Ga4GeSb2Te (I-42m), C on Sb's site by DD-RSH-CAM -> transition level above valence band (0/-1) 0.01 eV, transition level below conduction band (0/-1) 0.91 eV